DFT results

With PBE+D3(BJ), we obtain for ordered InSe0.5S0.5 (P-3m1, trigonal) an isotropic shear modulus μ (Hill approximation) of 15.13 GPa, an E_VRH of 38.56 GPa, an elastic stiffness constant C11 of 67.25 GPa, an elastic stiffness constant C12 of 22.41 GPa and an elastic stiffness constant C13 of 13.23 GPa.
Calculations on Ge1 O7 Si1 Y2 (Cm, monoclinic) with DFT (PBE) yield an isotropic shear modulus μ (Hill approximation) of 52.18 GPa and an E_VRH of 137.8 GPa.